We ran DFT-HSE06 on KRhSe2 (space group R3m) (+3% biaxial strain in the (0001) plane) (remark: without LO-TO splitting) and found that its highest zone-center phonon is 244 cm-1.

We ran rVV10 on NBrCl (space group P-1) (+0.8% biaxial strain in the (100) plane) (remark: without LO-TO splitting) and found that its highest zone-center phonon is 2303 cm-1.

We ran DFT-HSE06 on SrAg2O2 (space group I41/amd) (remark: without LO-TO splitting) and found that its highest zone-center phonon is 540 cm-1.

We ran MEAM (force field) on fct CoPt (-2% uniaxial strain along [001]) (remark: without LO-TO splitting) and found that its highest zone-center phonon is 228 cm-1.

When YNiAuZn (space group R3m) is calculated with SevenNet-l3i5 (machine-learned potential) (remark: without LO-TO splitting), the highest zone-center phonon is 198 cm-1.

We ran DFT-PBEsol on HgAl4Sb4S (space group R3m) (remark: without LO-TO splitting) and found that its highest zone-center phonon is 436 cm-1.

We ran MACE-MPA-0 (machine-learned potential) on TiRu5Si4 (space group P4/mmm) (remark: without LO-TO splitting) and found that its highest zone-center phonon is 403 cm-1.

When A15 Ta3Au (-0.5% biaxial strain in the (001) plane) is calculated with DFT-r2SCAN (remark: without LO-TO splitting), the highest zone-center phonon is 225 cm-1.

We ran PET-OMat-S (machine-learned potential) on Ca3W2P6 (space group I4/mmm) (remark: without LO-TO splitting) and found that its highest zone-center phonon is 468 cm-1.

When BiGaO3 (space group Pcca) (+2.4% uniaxial strain along [001]) is calculated with r2SCAN+D4 (remark: without LO-TO splitting), the highest zone-center phonon is 743 cm-1.

When Hf2SiO (space group P63/mmc) (+1.5% biaxial strain in the (0001) plane) is calculated with DFT-HSE06 (remark: without LO-TO splitting), the highest zone-center phonon is 450 cm-1.

When MoRh2Zn (space group P4/mmm) is calculated with DFT-HSE06 (remark: without LO-TO splitting), the highest zone-center phonon is 251 cm-1.